Computed values

formula	space group	case	theory	¹²¹Sb Mössbauer isomer shift [mm/s]
Zn₂TlSb₂	No. 108	element: Sb	r2SCAN, calibrated	-0.19
arsenopyrite-type RhSb₂	-	-	r2SCAN, calibrated	-0.32